Crystal, Space group, Theory, Remark, Phonon-limited resistivity at 300 K [μΩ cm]
Ti2PtAuIn2, No. 187, DFT (PBEsol), -, 33.3
Ag6InSb, No. 187, DFT (r2SCAN), -, 14.3
RuRh3Al4, No. 47, DFT (PBEsol), -, 3.1
WNbSi, No. 59, DFT (r2SCAN), -, 33.5
SrYGa2, No. 38, DFT (PBEsol), -, 78.3
ScHfN, No. 156, DFT (PBEsol), doubtful, 39.8
Ti3AgN2, No. 194, DFT (PBEsol), -, 38.7
HfTiPd4Al2, No. 187, DFT (PBEsol), -, 28.5